Simulation summary

TASK predicts that a near-interface V_Ga for SiO₂ on polar-face GaN (5.9 Å inside GaN from its Ga-polar (0001) interface with SiO₂ (interface 1), bonded to 4 N) (remark: one site in one model; one charge is only metastable; the defect moves or rebonds away from this site; not converged with the cell's size; an unsure charge correction; the same calculation in HSE06 missed its lab check) has a transition level above valence band of GaN (+4/+3) of -0.35 eV.